Computed values

| Formula | Space group | Functional | Result |
|---|---|---|---|
| Sc₃Au₂Ga₃ | Cmcm | r²SCAN | 3d-projected local density of states at the Fermi level per eV per scandium atom 0.75; 5d-projected local density of states at the Fermi level per eV per gold atom 0.088; 4s-projected local density of states at the Fermi level per eV per gallium atom 0.016; 4p-projected local density of states at the Fermi level per eV per gallium atom 0.32 |
| AgBi₂Se₃Cl | P2₁/m | r2SCAN+rVV10 | computed VBM–CBM gap 0.72 eV |
| SrCaMg₂Ni | P4/mmm | r²SCAN | position of the reflectivity dip 740 nm; R at the reflectance dip 48 % |
| NaMoP₂O₇ | P2₁/c | r2SCAN+U shifted to the HSE06 gap | photon energy at which the direct absorption coefficient reaches 1 μm⁻¹ 4.32 eV; computed onset energy in excess of the band gap E_g 0.25 eV; photon energy at which the direct absorption coefficient reaches 10 μm⁻¹ 6.11 eV; absorption coefficient at 589 nm from direct transitions 0.00 per μm; ideal PCE at 0.5 μm absorber thickness (direct transitions only) 0.0 % |
| Ba2Au2SnAs | P-6m2 | r²SCAN | B_0 52 GPa |
| NbRh | Pmma | r²SCAN | Drude plasma frequency 5.43 eV; rms electron group velocity at E_F 4.66 ×10⁵ m/s; interconnect figure of merit ρλ 8.26 ×10⁻¹⁶ Ω m²; lowest free-carrier plasma energy 4.32 eV; max. plasma freq. 5.96 eV; ρλ product along the best axis 6.70 ×10⁻¹⁶ Ω m² |
| C8H8I2NO2Rh | P-1 | r2SCAN+rVV10 | formation energy from the elements -0.23 eV/atom |
| Cu₅Au₂Zn₄ | C2/m | r²SCAN | density of states at the Fermi energy 0.27 per eV per atom |